Q: What does HSE06 hybrid DFT give for Sr₃In₃Ge₂NbO₁₄ in P321?
A: The calculated minimum direct band gap is 4.412 eV.